Q: What does MACE-MPA-0 (machine-learned potential) give for Ag3Pd5 (space group Imm2)?
A: The formation energy is -0.03 eV per atom.

Task: estimate the MS1 result for orthorhombic PuSi2 (space group No. 65) (remark: doubtful: it includes the strain energy of another functional's geometry).
Answer: formation energy -0.45 eV per atom

Task: estimate the LAK result for KLaCl4 (space group P4/mmm).
Answer: formation energy -2.71 eV per atom

Task: estimate the MACE-MPA-0 (machine-learned potential) result for Fe5MnPd4 (space group Cmmm).
Answer: formation energy 0.00 eV per atom

Q: What does vdW-DF2 give for tetragonal Ti4PdCu (space group No. 97)?
A: The formation energy is -0.12 eV per atom.

Q: What does HSE06 give for tetragonal SrRh4P3 (space group No. 123) (remark: doubtful: it includes the strain energy of another functional's geometry)?
A: The formation energy is -1.08 eV per atom.

Q: What does optB88-vdW give for tetragonal SeO2 (space group No. 136)?
A: The formation energy is -0.32 eV per atom.
Measurements on SeO2 (P42/mbc) find a formation enthalpy of -230 kJ/mol, or -0.795 eV/atom (298 K).

Task: estimate the r2SCAN+rVV10 result for monoclinic Mo2HfSe6 (space group No. 12).
Answer: formation energy -0.87 eV per atom

Task: estimate the MACE-MPA-0 (machine-learned potential) result for orthorhombic Sc3ZnC (space group No. 63).
Answer: formation energy -0.42 eV per atom

Q: What does r2SCAN give for monoclinic Cu2ZnSiSe2Te2 (space group No. 5)?
A: The formation energy is -0.35 eV per atom.

Task: estimate the HSE06 result for OsSnPb (space group Ima2).
Answer: formation energy 0.39 eV per atom

Task: estimate the PET-OMat-S (machine-learned potential) result for monoclinic Mg4CdSnS6 (space group No. 10).
Answer: formation energy -1.07 eV per atom